First-principles data

We ran PBEsol on neutral interstitial O (O_i) in fcc In (supercell of 27 atoms) and found that its density of states within about 0.4 eV of the Fermi level is 0.458 states/eV per atom.

When the (0001) surface of Te [P3121, #152] (6.0 Å thick film) is calculated with SCAN, the calculated smallest direct gap is 0.980 eV. In the lab, bulk Te (P3121) shows a band gap of 0.34 eV (298 K).

We ran r²SCAN on PbSnSi3Ge5 [P1, #1] (remark: doubtful) and found that its electron effective mass is 0.12 electron masses.

When a two-dimensional crystal of SnZnBr6 is calculated with HSE06@PBE, the ionization energy is 7.92 eV.

We ran r²SCAN on Al4NiPtCo2 [Amm2, #38] and found that its calculated band gap is 0.00 eV.

We ran PBEsol on Ga on the Si site (Ga_Si) in C11b NbSi2 (1/18 substitution) and found that its substitution energy is 0.97 eV.

When the (11-20) surface of LuRbSe2 [R-3m, #166] (6.2 Å thick film) is calculated with PBE+D3(BJ), the ionization energy is 3.94 eV.

We ran HSE06@PBE on Sn3SiO8 [Cmmm] and found that its calculated widest gap near the Fermi level is 3.104 eV and its calculated gap between filled and empty levels is 3.104 eV.